According to RPBE-D3//r2SCAN+rVV10, MeCHO adsorbed on Si(100)-(2×1), with one Cl on each dimer atom (molecular adsorption, coverage 0.85 nm⁻²) (remark: not checked against measurements; at best metastable, as a reacted form is lower in r2SCAN+rVV10) has an adsorption energy, defined as E(adsorbate/surface) − E(surface) − E(free adsorbate) of -0.19 eV.